First-principles data

Au₂Ga₂SSe₃ (C2, no. 5); SevenNet-0 (machine-learned potential); V/N 24 Å^3/atom
InGa₆AlN₈ (P4̄2m, no. 111); DFT-r2SCAN; calculated density 5.953 g cm⁻³; ⟨d_NN⟩ 1.944 Å; lattice parameter along the a axis 4.546 Å; cell length c 9.074 Å; In-site bond length averaged over the 4 nearest neighbours 2.118 Å
NbRhPb (F4̄3m, no. 216); PET-OMat-S (machine-learned potential); isotropic shear modulus μ (Hill approximation) 50.96 GPa; Hill-averaged Young's modulus 136.9 GPa; elastic constant C11 212.5 GPa; elastic constant C12 111.8 GPa; elastic constant C44 51.39 GPa; Poisson's ratio (Voigt–Reuss–Hill average) 0.343
Hf₂TaSe₃Te₃ (P3m1, no. 156); HSE06+D3(BJ); theoretical electronic band gap 0.0 eV
LaScSb (I4/mmm, no. 139); vdW-DF-cx; electronic DOS in a window of about ±0.2 eV centered on the Fermi energy 1.456 states/eV per atom
CaMgAsCl (R3̄m, no. 166), at 1.5 GPa; DD-r2SCANH; theoretical electronic band gap 3.4 eV
Al₄N₃P (P3m1, no. 156), at 9 GPa; DFT-HSE06; theoretical electronic band gap 0.0 eV
RbRhO₂ (R3̄m, no. 166); PET-MAD-S 1.6+D3(BJ) (machine-learned potential); elastic constant C44 61.98 GPa; Poisson's ratio (Voigt–Reuss–Hill average) 0.271; polycrystalline longitudinal elastic wave velocity v_l 5.774 km s⁻¹; v_t (polycrystal) 3.238 km s⁻¹; elastic-constant Debye temperature T_D 452.8 K